Calculated properties

electron-impact dissociative attachment of H<sub>2</sub>CS gas forming CH<sub>2</sub> and S⁻ | ωB97M-V//ωB97X-D3(BJ) (remark: not checked against measurements) | thermochemical threshold energy at 0 K 3.53 eV
dissociation of an isolated RhCl(PF3) molecule into Rh(PF3) and Cl⁻ upon capture of a free electron | B2GP-PLYP-D3(BJ)//ωB97X-D3(BJ) (remark: not checked against measurements; a ground state's spin is unsure) | thermochemical threshold energy at 0 K -0.50 eV
gas-phase dissociative ionization e⁻ + CF3C≡CH → CF3 + C2H⁺ + 2 e⁻, parent molecule: 3,3,3-trifluoropropyne | PBE0-D3(BJ)//ωB97X-D3(BJ) | thermochemical threshold energy at 0 K 16.71 eV
NH<sub>2</sub>⁻ formation from gaseous Se(NH<sub>2</sub>)<sub>2</sub> by electron-induced ion-pair dissociation, leaving Se(NH<sub>2</sub>)⁺ | B2GP-PLYP-D3(BJ)//ωB97X-D3(BJ) (remark: not checked against measurements) | thermochemical threshold energy at 0 K 10.15 eV
gas-phase electron-impact dissociative ionization SiCl<sub>2</sub>(NiPr<sub>2</sub>) + e⁻ → Cl⁺ + SiCl(NiPr<sub>2</sub>) + 2e⁻ | r2SCAN-D4//ωB97X-D3(BJ) (remark: not checked against measurements) | thermochemical threshold energy at 0 K 16.02 eV
gas-phase ion-pair formation e⁻ + AuCl(PMe3) → AuCl⁻ + PMe3⁺ + e⁻ | PBE0-D3(BJ)//ωB97X-D3(BJ) (remark: not checked against measurements) | thermochemical threshold energy at 0 K 8.64 eV
electron-impact dissociative attachment of WF<sub>2</sub>(OH) gas forming WF(OH) and F⁻ | r2SCAN-D4//ωB97X-D3(BJ) (remark: not checked against measurements; a ground state's spin is unsure) | thermochemical threshold energy at 0 K 2.52 eV
gas-phase ion-pair formation e⁻ + GeH(OMe)3 → Ge(OMe)3⁺ + H⁻ + e⁻ | r2SCAN-D4//ωB97X-D3(BJ) (remark: not checked against measurements) | thermochemical threshold energy at 0 K 9.78 eV